In₂Sc₃YN₆ (P2/m); r²SCAN; lattice constant a 5.702 Å; lattice constant b 3.276 Å; lattice constant c 7.980 Å
Zr₂Mn₂AgLiS₈ (Imm2); BEEF-vdW (remark: not the ground state); largest spin moment on one atom 3.744 μB
SnZr₈, (110) film, thickness ≈ 14 Å, indexed as {100} in the underlying cubic cell, Hf substituted for the outermost Zr; HSEsol; work function 3.93 eV
ScGeNbO₆ (P4₂nm), substitutional Ti on the Nb site (TiNb), substitution level 1/4; HSE06; calculated widest gap near the Fermi level 3.411 eV; calculated gap between filled and empty levels 0.000 eV